NiCuAg [Cmcm] by r2SCAN+rVV10 (remark: doubtful: it includes the strain energy of another functional's geometry) => NiCu2–NiAg2 mixing energy (I4/mmm endmembers as reference) 64.79 meV atom⁻¹
Ni2CuAg3 [Amm2, orthorhombic] by PBE (remark: doubtful: it includes the strain energy of another functional's geometry) => NiCu2–NiAg2 mixing energy (I4/mmm endmembers as reference) 38.63 meV atom⁻¹